Simulation summary

DFT-HSE06 predicts that nitrogen vacancy (V_N) in the vicinity of the Al2O3/Al0.25Ga0.75N(0001) interface (d = 6.1 Å from interface 2 into Al0.25Ga0.75N, (000-1) N-face of Al0.25Ga0.75N abutting Al2O3, NN: 4 Ga) (remark: one site in one model; a metastable level; this method missed its lab check) has a vertical level above valence band of Al0.25Ga0.75N (charge +2 to +1) of 1.99 eV, a relaxation energy after the vertical transition (charge +2 to +1) of 1.01 eV, a vertical level above valence band of Al0.25Ga0.75N (charge +1 to +2) of 0.06 eV, a relaxation energy after the vertical transition (charge +1 to +2) of 0.92 eV and a mass-weighted displacement ΔQ between the charge states (+2/+1) of 3.6 amu^½ Å.

DFT-HSE06 predicts that N on O's site near the interface of SiO2 on the polar faces of Al0.25Ga0.75N (2.1 Å into the amorphous SiO2 from interface 2, the N face, (000-1), of Al0.25Ga0.75N against SiO2, at a site bonded to 1 Ga + 1 Si) (remark: one site in one model; this method missed its lab check) has a vertical level above valence band of Al0.25Ga0.75N (charge +2 to +1) of 2.17 eV, a relaxation energy after the vertical transition (charge +2 to +1) of 1.31 eV, a vertical level above valence band of Al0.25Ga0.75N (charge +1 to +2) of -0.02 eV, a relaxation energy after the vertical transition (charge +1 to +2) of 0.87 eV and a mass-weighted displacement ΔQ between the charge states (+2/+1) of 2.6 amu^½ Å.